DFT results

Cr₄S₃OBr₄, nanosheet; PBE+U; total magnetic moment per atom 1.00 μB/atom
CrWN₂ (P6̄m2), under biaxial strain of -0.5% in the (0001) plane; r2SCAN+rVV10; total magnetic moment per atom 0.43 μB/atom
EuAlGe (P6̄m2); DFT (r2SCAN); total magnetic moment per atom 2.40 μB/atom
Ca₂MoFeSi₂ (P4̄m2); optB88-vdW; total magnetic moment per atom 0.36 μB/atom